HSEsol gives manganese selenide (R-3m) a net magnetic moment of 0.0 μB/atom.
BLYP+D3 predicts that NaMg4LaSb4 (P2/m) has a volume of 29 Å³/atom.
r²SCAN+D3(BJ) predicts that ordered InP0.4As0.6 (R3m) (remark: doubtful: it includes the strain energy of another functional's geometry) has a formation energy of -0.4 eV/atom.
r²SCAN+rVV10 gives Ni2Au2CdGe (P-6m2) a calculated band gap of 0.0 eV.